CdPSe2S, sheet
functional: DFT (PBEsol)
calculated width of the largest electronic gap close to E_F: 1.564 eV
calculated occupied-unoccupied gap: 1.564 eV

Nb-Au compound Nb3Au2 (I4/mmm), substitutional gallium on the gold site (Ga_Au), substitution level 1/10
functional: HSE06 hybrid DFT
ΔE_sub: -0.17 eV

Mg-Ti-Sn compound MgTi2Sn (P4/mmm), neutral antisite titanium on the tin sublattice (Ti_Sn), relative to the pure elements, supercell of 32 atoms
functional: PET-OMat-S (machine-learned potential)
defect formation energy: 1.48 eV

scandium indium aluminum nitride (Sc3InAl4N8) (Pm), substitutional oxygen on the nitrogen site (O_N) (site 3 of 8), doped with 12.5% oxygen
functional: r2SCAN meta-GGA
cell parameter a: 7.878 Å
b: 3.261 Å
c-axis lattice parameter: 7.865 Å
doped-site bond distance d_avg, averaged over the 4 nearest neighbours: 2.096 Å
ΔV/V (per-atom volumes): 1.112 %

Rh4CuAl5 (P4/mmm)
functional: DFT (PBEsol)
mean atomic volume: 13.1 Å^3/atom

Pd-In compound PdIn (Pm-3m)
functional: optB86b-vdW
density of electronic states g(E) within roughly 0.4 eV on either side of the Fermi level: 0.349 states/eV per atom

pyrite-type SiN2, substitutional ruthenium on the silicon site (Ru_Si), doped with 6.25% ruthenium
functional: DFT (PBEsol)
cell spin magnetic moment: 1.998 μ_B
maximum local spin moment: 1.069 μ_B

cubic ZrV2O7 (Pa-3), substitutional bismuth on the zirconium site (Bi_Zr), substitution level 1/4
functional: TASK
cell spin magnetic moment: 1 μ_B
maximum local spin moment: 0.215 μ_B

CsRbSb2S4(100) (C2), 11.8 Å thin film
functional: r2SCAN meta-GGA
ionisation energy: 4.76 eV

ScPbIO6 (P312), neutral iodine self-interstitial (I_i), 27 atoms/cell
functional: DD-r2SCANH
remark: doubtful
calculated width of the largest electronic gap close to E_F: 1.590 eV

Rh-Co compound Rh7Co (Fm-3m), neutral cobalt vacancy defect (v_Co), 32 atoms/cell
functional: r2SCAN meta-GGA
remark: not the ground state; doubtful
cell spin magnetic moment: 14.14 μ_B

yttrium gallium tin germanide (Y3Ga2SnGe) (Cm)
functional: BEEF-vdW
density of electronic states g(E) within roughly 0.4 eV on either side of the Fermi level: 0.583 states/eV per atom

hafnium titanium chromium carbide (HfTi3CrC5) (R3m), neutral hafnium vacancy defect (v_Hf), relative to the pure elements, supercell of 40 atoms
functional: DFT (PBEsol)
defect formation energy: 8.48 eV

hexagonal CsAlF4, substitutional gallium on the aluminum site (Ga_Al), substitution level 1/6
functional: HSE06 hybrid DFT
calculated width of the largest electronic gap close to E_F: 8.895 eV
calculated occupied-unoccupied gap: 8.895 eV

strontium copper manganese telluride (SrCuMnTe3) (P2_1/m), (010) facet, 8.3 Å thin film
functional: DFT (PBEsol)
calculated band gap: 0.00 eV

barium iridium oxide (BaIrO5) (P-1), substitutional nickel on the iridium site (Ni_Ir), substitution level 1/4
functional: vdW-DF2
remark: doubtful: it includes the strain energy of another functional's geometry
ΔE_sub: 3.07 eV